Computed values

* CaLa (space group P-3m1): r²SCAN volume 41 Å^3/atom
* Rb₂AsOF₅ (space group I4mm), +0.5% (110) biaxial strain: r²SCAN strain perpendicular to the (110) plane -0.495 %
* BaIn2Ga2 (space group I4/mmm), at 6 GPa: r2SCAN+SOC volume 23 Å^3/atom
* Pb₅S₃Se₂ (space group C2/m): PBEsol (remark: without LO-TO splitting) ω_max(Γ) 203 1/cm
* Zr₂Mo₂CN₃ (space group Cmmm): PET-OMat-S (machine-learned potential) volume 11 Å^3/atom
* Ru₄C₂SSe (space group P-6m2): r²SCAN theoretical density 8.690 g/cm^3, mean nearest-neighbor separation 2.240 angstrom, cell length a 3.286 angstrom, lattice constant c 11.02 angstrom, average Ru-site bond length (3 nearest neighbors) 2.110 angstrom
* GaAl₂B₂N₅ (space group R3m): PET-MAD-S 1.6 (machine-learned potential) wavenumber of the lowest-lying optical phonon at the Brillouin zone centre (negative if imaginary) 120.4 1/cm
* Zn₂AsBr (space group I-42d): PBEsol hole effective mass m_h* harmonically averaged over directions 0.675 m_0, G_VRH 16.61 GPa, Hill Young's modulus E_H 44.12 GPa, C11 53.39 GPa, C12 37.14 GPa
* Ti₃Ge₄Si₂ (space group C222): PET-MAD-S 1.6 (machine-learned potential) formation energy -0.4 eV/atom
* ZrRhPtAu (space group Pmmm): SCAN+rVV10 formation energy -1.0 eV/atom
* Sc₂Ni₃Rh₃B₄ (space group Cmmm): AM05 (remark: doubtful: it includes the strain energy of another functional's geometry) formation energy -0.6 eV/atom
* Mg₃Zn₂S₃Se₂ (space group R3m), [1-100] axis strained uniaxially by -0.75%: PBEsol cell length a 3.976 angstrom, lattice constant c 48.95 angstrom, theoretical density 3.384 g/cm^3, mean nearest-neighbor separation 2.392 angstrom, minimum first-shell coordination distance d_min of Mg 2.433 angstrom, longest Mg bond length in the first coordination shell 2.580 angstrom
* Ti₄InGeC₂ (space group P-6m2): PBEsol electronic DOS in a window of about ±0.2 eV centered on the Fermi energy 0.402 states/eV per atom, G_VRH 111.1 GPa, Hill Young's modulus E_H 267.9 GPa, C11 306.8 GPa, C12 81.52 GPa, C13 76.28 GPa
* LaPdSiN (space group P4/nmm): r2SCAN+SOC electronic DOS in a window of about ±0.2 eV centered on the Fermi energy 0.389 states/eV per atom
* SnB2TiO6 (space group R-3), +0.8% biaxial strain in the (11-20) plane: PBEsol strain energy per atom 0.959 meV atom⁻¹, average in-plane stress (tensile positive) 1.724 GPa
* BaSiN₂ (space group I-42d): PET-OMat-S (machine-learned potential) wavenumber of the lowest-lying optical phonon at the Brillouin zone centre (negative if imaginary) 98.55 1/cm